Computed values

DFT (PBEsol) run on Bi₃SbS₃Te₃ (010) (Cm), film 4.2 angstroms in thickness finished: E_surf = 0.25 J/m²
SevenNet-0 (machine-learned potential) run on cubic SnO₂ (001) (Pa3̄), film 5.1 angstroms in thickness finished: E_surf = 1.22 J/m²
MACE-MPA-0 (machine-learned potential) run on Ce₂O₃ (0001) (P3̄m1), film 17.8 angstroms in thickness finished: E_surf = 0.65 J/m²
PET-OMAD-S (machine-learned potential) run on TlBi₂ (112̄0) (P6/mmm), film 14.4 angstroms in thickness finished: E_surf = 0.32 J/m²
rigid-ion Morse (force field) run on TiSiO₄ (010) (Pmn2₁), film 9.0 angstroms in thickness finished: E_surf = 1.90 J/m²
r2SCAN meta-GGA run on CuO (P42/mmc), (101) surface, 7.6 Å film (remark: doubtful: it includes the strain energy of another functional's geometry) finished: E_surf = 0.82 J/m²
SevenNet-0 (machine-learned potential) run on wurtzite BeO (101̄0) (P6₃mc), film 7.0 angstroms in thickness finished: E_surf = 1.21 J/m²
DFT (PBE) run on theta-Al₂O₃ (100), film 17.4 angstroms in thickness finished: E_surf = 0.61 J/m² [measured: Al2O3 (phase not stated): mean surface energy 0.905 J/m² (polycrystal)]